DFT results

## Bi3TaO7 in P-1, tungsten incorporated on the tantalum sublattice (WTa), site 1b at 0 0 0.5, in the growth that favours it most
r2SCAN with HSE06 band edges results
remark: further charges may be stable
formation energy with the Fermi level at midgap: 0.00 eV

## Mg3MoN4 in Pmn2_1, native molybdenum interstitial (Mo_i)
r2SCAN with HSE06 band edges results
remark: further charges may be stable
transition level ε(4+/3+) measured from the VBM: 1.17 eV
transition level ε(4+/3+) measured down from the CBM: 3.08 eV
transition level ε(3+/2+) measured from the VBM: 1.63 eV
transition level ε(3+/2+) measured down from the CBM: 2.62 eV

## c-Zr3N4 in I-43d, oxygen incorporated on the nitrogen sublattice (ON), in equilibrium with the phases into which the crystal would decompose
r2SCAN with HSE06 band edges results
remark: further charges may be stable
formation energy at the VBM for charge state +1: -0.40 eV

## NbNiRuPt in Pmmm
r2SCAN results
electric field gradient V_zz at Pt: 12.7 ×10²¹ V/m²
EFG asymmetry parameter η at the Pt site: 0.47